Calculated properties

r2SCAN meta-GGA predicts that Mg3B5C in P-6m2 (spin-orbit: if heavy) has a logarithmic average phonon frequency ω_log in r2SCAN, including any spin-orbit correction of 65.7 meV, a clean-limit coherence length (r2SCAN, with any SOC correction) of 166 nm and a λ × mean-squared phonon energy from r2SCAN (SOC correction included, if any) of 2726 meV².